First-principles data

According to optB88-vdW, Cd substituting for Sn in Ti2Ga2SnGe (P4mm) (1 in 4) has a density of states within about 0.4 eV of the Fermi level of 0.629 states/eV per atom.
At the DFT-PBEsol level, ordered Hf0.5Zr0.5N (Pm) shows a formation energy of -1.9 eV/atom.
At the DFT-PBE level, Y2Sc2InN5 (C2/m) shows an electron effective mass of 0.36 m_e.
At the DFT-r2SCAN level, the ordered Cd0.5Zn0.5Te (11-20) surface (P3m1) (6.6 Å slab) shows a mean distance to the nearest neighbour of 2.652 Å, a distance between the film's outermost nuclei of 4.987 Å and a shortest distance between two atoms of 2.577 Å.
At the DFT-PBE level, HfZrGe2S2 (P4mm) shows a lattice constant a of 3.644 Å and a lattice constant c of 8.023 Å.
At the MEAM (force field) level, the (001) surface of NiAl2 (Immm) (16.0 Å film) shows a surface energy of 1.1 J/m2.
According to DFT-PBEsol, CoNi2Si6 (I4/mmm) has a density of states within about 0.2 eV of the Fermi level of 0.156 states/eV per atom.
According to RPBE, the Ti4CS (100) surface (I-4m2) (6.7 Å slab) has a density of states within about 0.2 eV of the Fermi level of 0.802 states/eV per atom.
At the DFT-PBE level, a sheet of Sn2S3Se shows an electron affinity of 5.3 eV.
At the DFT-PBEsol level, LiCdO2 (R-3m) shows a density of states within about 0.2 eV of the Fermi level of 1.100 states/eV per atom and a mean Fermi velocity of 1.984 10⁵ m/s.
According to PET-MAD-S 1.6 (machine-learned potential), the zinc-blende BSb (110) surface (3.7 Å slab) has a surface energy of 1.1 J/m2.
As measured, CoSi (P213) has a = 4.447 Å (FeSi type (B20), X-ray diffraction) and a density of 6.6 g/cm³ (cubic). At the DFT-r2SCAN level, B20 CoSi shows a lattice constant a of 4.383 Å, a density of 6.864 g/cm³, a mean distance to the nearest neighbour of 2.294 Å and a shortest distance between two atoms of 2.294 Å.
At the DFT (LDA) level, substitutional Sn on the Sb site in half-Heusler ZrCoSb (1 in every 8 substituted) shows a computed widest gap near the Fermi level of 0.999 eV and a computed gap between filled and empty levels of 0.000 eV.
At the DFT-PBE level, S substituting for N (next to 1 Ge and 3 Si) in GeSi2N4 (Imma) (1 in 16) shows a substitution energy of 3.4 eV.
At the PBE0@PBE level, the ordered Ga0.5Al0.5Sb (11-20) surface (R3m) (8.8 Å slab) shows an ionization potential of 5.3 eV.
According to DFT-r2SCAN, the (110) surface of RuFe2Ni (P4/mmm) (6.3 Å film) has a density of states within about 0.2 eV of the Fermi level of 0.639 states/eV per atom, a spin polarisation near the Fermi level of -43.12 % and a largest spin moment on one atom of 3.304 μB.